When α-PbO2-type TiO2 with 1 Ga for Ti and 1 Sb for Ti in 16 formula units (lowest arrangement found, stress-free) is calculated with HSE06 on r²SCAN+rVV10 geometries (remark: the same calculation in r2SCAN+rVV10 missed its lab check; these methods wrongly put other TiO2 phases below rutile; the α-PbO2-type cell's phonons weren't tested), the relative phase energy E − E(rutile) is 4.5 meV per formula unit.
When α-PbO2-structured TiO2 with 4 Mg_Ti and 8 Sb_Ti substitutions in 12 formula units (lowest arrangement found, stress-free) is calculated with LDA (remark: the same calculation in r2SCAN+rVV10 missed its lab check; these methods wrongly put other TiO2 phases below rutile; the α-PbO2-type cell's phonons weren't tested), the relative phase energy E − E(rutile) is 166.1 meV per formula unit.